Simulation summary

TaN (tantalum mononitride) (No. 225) (in tension along [100], other stresses relaxed) was studied in PBEsol (remark: in r2SCAN the structure is unstable, or nearly so, even before it's strained), where its true stress at 1% tensile strain equals 7.04 GPa, its true stress at 2.5% tensile strain equals 15.3 GPa, its true stress at 5% tensile strain equals 23.5 GPa, its true stress at 7.5% tensile strain equals 26.7 GPa, its true stress at 10% tensile strain equals 28.6 GPa and its true stress at 12.5% tensile strain equals 29.1 GPa.
the reaction Al(acac)(CH3)2* → Al(CH3)2* + acac* on Ru(0001) (acac: acetylacetonate) was studied in rev-vdW-DF2 (remark: this method missed its lab check; only an estimate, as no saddle converged; further bonds break past the saddle), where its transition-state energy referenced to the vapour-phase reactant equals -1.21 eV.
Within LAK on r2SCAN geometries, an O atom (bonded to 3 In and 1 Zn; 2.77 Å from the defect) at an O vacancy holding two H (charge 0; as two H on metals; the missing O was bonded to 2 In and 2 Zn; nearest metals Zn at 1.9 Å, In at 2.2 Å, Zn at 2.5 Å, In at 2.5 Å and Zn at 3.0 Å) in a-InGaZnO (In:Ga:Zn = 3:1:1) (remark: such values missed their lab check; a learned potential made the glass) is found to have a ¹⁷O C_Q of 2.02 MHz.
the second transition state for cleavage of the Sn–O bond in the SnO2 cluster model Sn(OH)3-OSn(OH)3 by H2PO4⁻ in water (3 further explicit waters, etchant at 1 mol/L, a path on which the metal first binds the new group; at this point: Sn-O breaks) was studied in ωB97M-V/SMD//B3LYP-D4, where its Sn–O(leaving group) Wiberg bond index equals 0.05, its IAO partial charge of the central Sn equals 1.95 e and its leaving O atom charge (IAO) equals -0.89 e.
Within r2SCAN+rVV10 on rev-vdW-DF2 geometries, an ordered monolayer of the thiol C8H18S (R-SH → RS* + H*, R = octyl, H* on a surface anion) on clean α-Al2O3(0001) surface (3.41 molecules per nm², 2 per cell) (remark: not checked against measurements) is found to have a SAM formation energy per molecule vs the unfunctionalized surface and gas-phase precursor (negative if exothermic) of -2.09 eV.
atomic H adsorbed on TiN(111), with a full layer of NH in the places of the next N (coverage 1.08 per nm²) was studied in vdW-DF2 (remark: an idealized termination), where its min. d(H–N), adsorbate H to surface N equals 1.02 angstrom.
Within RPBE, W at the Mo(110)/α-quartz SiO2(0001) coincidence interface with O-terminated SiO2 (one solute atom per 1.19 nm², matched at 17:6 surface cells, rotated by 4.7°, SiO2 strained by -0.9% and -4.3%) (remark: not checked against measurements; an idealized interface, with no sites tried inside the SiO2; the partner has distorted) is found to have an E_seg at the most favorable segregation site, relative to a substitutional site in bulk Mo (negative if bound) of -0.01 eV.
Within r2SCAN-D4//ωB97X-D3(BJ), the gas-phase ion-pair formation e⁻ + ZnH(NMe2) → Zn(NMe2)⁺ + H⁻ + e⁻ (remark: not checked against measurements) is found to have a thermochemical onset at 0 K of 9.89 eV.
Within r²SCAN, an O atom (neighbours Ga at 1.84 Å (which has 4 O), In at 2.20 Å (5 O), In at 2.54 Å (6 O), In at 2.59 Å (5 O); 2.28 Å from the defect) at an O vacancy (charge +1; the missing O was bonded to 3 In and 1 Ga; nearest metals In at 1.9 Å, In at 2.1 Å, Ga at 2.2 Å, In at 2.7 Å and Ga at 3.3 Å) in amorphous In-Ga-O with In:Ga = 2:1 (remark: a learned potential made the glass; this form is never the stable one in HSE06) is found to have a s contribution to the local spin moment in the PAW sphere of 0.005 electrons and an atomic p spin population (PAW sphere) of 0.052 electrons.
Within r2SCAN+rVV10//rev-vdW-DF2, [Al(CH3CH(CH2)CH3)3F] adsorbed on the RhAl(110) slab with both Al and Rh in its terminating layer (remark: the same calculation in rev-vdW-DF2 missed its lab check) is found to have an E_form using solid Al and CH4, HF and H2 gases as references of 5.19 eV.
the dipolar dissociation (DD) channel e⁻ + HfCl2(NH2)2 → Cl⁻ + [HfCl(NH2)2]⁺ + e⁻ (gas phase) was studied in ωB97M-V//ωB97X-D3(BJ) (remark: not checked against measurements), where its thermochemical onset at 0 K equals 8.24 eV.
Within ωB97M-V/C-PCM//B3LYP-D4, the cleavage of the Si–Si bond in the Si cluster model SiH2(OH)-Si(OH)3 by aqueous HF2⁻ (3 further explicit waters, etchant at 1 mol/L, associative path) (remark: this method missed its lab check; in ωB97M-V/SMD it lies below a neighboring minimum, so is no barrier from that side) is found to have a ΔG(TS4) vs. separated reactants (H transfer, 25 °C) of 46.1 kJ mol⁻¹.
Si at the Σ7 (321)[-111] STGB of bcc Mo (one solute atom per 0.93 nm²) was studied in r²SCAN (remark: not checked against measurements), where its E_seg^FS (substitutional site in bulk Mo → most stable site on either fracture surface, negative = bound) equals -1.54 eV.
the gas-phase reaction SiH3(NSi2H6) → SiH2 + disilazane (NSi2H6: disilylamido) was studied in r2SCAN-D4//PBE0-D3(BJ) (remark: not checked against measurements; the saddle lies below the separated products), where its ΔH‡ (298 K), one step equals 277.8 kJ mol⁻¹.
the gas-phase dissociation B(vinyl)⁺ → B⁺ + C2H3 was studied in ωB97M-V//ωB97X-D3(BJ) (remark: not checked against measurements), where its dissociation energy at 0 K equals 4.06 eV.
CoCp adsorbed on Co/Si-terminated CoSi(100) precovered with 13.7 Si per nm² (1.17 nm² cell) was studied in optB88-vdW//rev-vdW-DF2 (remark: the same calculation in rev-vdW-DF2 missed its lab check on clean surfaces), where its ΔEf (vs. Co(s), CH4(g), H2(g)) equals 4.56 eV and its change in adsorption energy relative to the clean surface (positive = weaker binding) equals 0.27 eV.